First-principles data

formula & symmetry & functional & electrons per atom (filled shells, Sb 5s) & band centre from the Fermi level (filled shells, Sb 5s) [eV] & electrons per atom (filled shells, Sb 5p) & band centre from the Fermi level (filled shells, Sb 5p) [eV] \\
\hline
Au14 Ga1 Sb1 & Amm2, No. 38 & r2SCAN & 1.9 & -9.35 & 3.4 & -4.27 \\